First-principles data

calcium tin selenide (Ca₃SnSe₄) (#221) by PBEsol (remark: doubtful) => mixing enthalpy with respect to Fm3̄m SnSe and Fm3̄m CaSe -3.889 meV per atom